Calculated properties

trigonal MoS2Se2Te2W2 (P3m1, trigonal) was studied in rev-vdW-DF2, where its volume equals 21.8 Å³/atom. monoclinic CoFe3N4 (Pc, monoclinic) was studied in GGA-PBEsol, where its volume equals 9.1 Å³/atom.